Computed values

At the r²SCAN+rVV10 level, a ferroelectric Pca2_1 HfO2(001) film sandwiched between C-terminated TaC(111) electrodes under short-circuit conditions (8 cation planes thick, rock-salt TaC strained to fit the film, single domain, polarization counted from cubic fluorite, at the interface that the polarization points toward) (remark: not checked against measurements; an electrode reconstructed; an interface reacted; the film reconstructed here) shows a surface density of contacts between the film's O and the electrode's C of 3.8 per nm², a minimum distance between O in the film and C in the electrode of 1.36 Å, an average O(film)–C(electrode) contact distance of 1.38 Å, a surface density of contacts between the film's Hf and the electrode's C of 16.6 per nm², a minimum distance between Hf in the film and C in the electrode of 2.24 Å and an average Hf(film)–C(electrode) contact distance of 2.45 Å.